Computed values

compound  space group  system  method  remark  result
Fe dissolved interstitially in amorphous silicon nitride SiN:H with 20% H  -  q = +2, EF = Eg/2 above the VBM, average of the lowest-energy sites of all cells  DD-PBE0 on r²SCAN geometries  not checked against measurements; the glass is a bond-switching model; the guest binds to a flaw of the glass in some cells  solution energy relative to a free Fe atom -1.59 eV
regular-density glassy SiO₂ (structure created by bond switching)  -  one Xe atom, lowest-energy interstitial site of one cell, centre 3.22 Å from the nearest pristine host atom, shortest contact with the host Xe···O 3.30 Å  r²SCAN on r²SCAN+rVV10 geometries  not checked against measurements; the glass is a bond-switching model  ΔE_sol (free gas → dissolved state, negative if exothermic) 0.11 eV
tantalum carbide  Fm-3m, cubic  Ca substituting for Ta (Ca_{Ta})  optB86b-vdW on r²SCAN geometries  not checked against measurements  Ca impurity formation energy, referenced to bulk Ca and bulk Ta 1.58 eV
hafnium nitride  Fm-3m, cubic  C interstitial (Cᵢ), lowest-energy site, diamond reference for C  RPBE on rescaled r²SCAN geometries  not checked against measurements  dissolution energy neglecting zero-point vibrations 3.87 eV
W2C  P-31m  Ca on W's site  r2SCAN  not checked against measurements  Ca impurity formation energy, referenced to bulk Ca and bulk W 1.02 eV
Mo2C  Pbcn  Mn on C's site, rich limits set by the pure elements or spontaneous vacancies, ignoring other compounds  optB86b-vdW on r²SCAN geometries  not checked against measurements  solution energy of Mn under Mo-rich conditions, relative to bulk Mn 3.68 eV; solution energy of Mn under C-rich conditions, relative to bulk Mn 4.24 eV
TiB2  P6/mmm  Mn on Ti's site, rich limits set by the pure elements or spontaneous vacancies, ignoring other compounds  PBEsol on r²SCAN geometries  not checked against measurements; may not be converged with the cell's size  solution energy of Mn under Ti-rich conditions, relative to bulk Mn 3.21 eV; solution energy of Mn under B-rich conditions, relative to bulk Mn -0.18 eV
WC  P-6m2  F trapped at a vacancy of C, F next to 6 W and 8 C, including the vacancy's formation, F taken from F2 gas, removed C referred to the pure element  r²SCAN+rVV10 on rescaled r²SCAN geometries  not checked against measurements  dissolution energy neglecting zero-point vibrations 0.30 eV; solution energy including r2SCAN zero-point energy 0.33 eV
nickel monosilicide  Pnma, orthorhombic  C at a vacancy trap on the Si sublattice, C with 5 Ni neighbors, incl. vacancy formation, μ_C from diamond, μ_Si from pure Si  r2SCAN  not checked against measurements  dissolution energy neglecting zero-point vibrations 3.34 eV
one excess Co atom in organosilicate low-k dielectric (SiCOH) with 1/4 of bridges as CH₂  -  q = +1, EF = Eg/2 above the VBM, average of the lowest-energy sites of all cells  PBEsol on r²SCAN geometries  not checked against measurements; the glass is a bond-switching model  solution energy relative to bulk Co 3.92 eV; solution energy relative to a free Co atom -1.90 eV
RuTi intermetallic  Pm-3m, cubic  Cr substituting for Ti (Cr_{Ti})  RPBE on r²SCAN geometries  not checked against measurements  Cr impurity formation energy, referenced to bulk Cr and bulk Ti 1.92 eV
an extra Rh atom in amorphous Hf2Si2O5N2  -  charge +1, Fermi level at mid-gap, mean over cells' lowest sites  PBEsol on r²SCAN geometries  not checked against measurements; a learned potential made the glass  solution energy relative to bulk Rh 2.07 eV; solution energy relative to a free Rh atom -4.60 eV